ordered W₀.₂₅Mo₀.₇₅S₂ [Pmm2], (010) plane strained biaxially by +2.4% / GFN1-xTB (tight binding) (remark: doubtful: it relaxed to a cell whose proportions differ from the given one's by over 8%) / hole mass (harmonic mean over directions): 0.864 m_e / energy relative to the unstrained cell: 12.10 meV/atom / mean in-plane stress, positive in tension: 4.422 GPa
Rb₂AgInCl₆ double perovskite, (001) plane strained biaxially by -1.5% / DFT-r2SCAN (remark: doubtful) / hole mass (harmonic mean over directions): 0.649 m_e
Ag₆GeWS₈ [Pm] / DFT-PBE (remark: doubtful) / hole mass (harmonic mean over directions): 0.784 m_e
Mo2SeTe3 [P3m1] / PBE+D2 / hole mass (harmonic mean over directions): 1.440 m_e